HISS predicts that a nearest-neighbor V(O)–Al(Zn) pair in InGaZnO4 (indium gallium zinc oxide) (P2/m) (cation-ordered structure, O site coordinated by 3 In + 1 Zn (mean distance 2.12 Å), total magnetic moment 0 μB for q = +3 and 1 μB for q = +2) (remark: one charge is never the lowest (negative U); the pair isn't bound at some charges; from an extrapolated curve; such values missed their lab check) has a relaxation energy (charge +2, from the geometry of charge +3) of 0.89 eV and a Huang Rhys factor (charge +2, from the geometry of charge +3) of 32.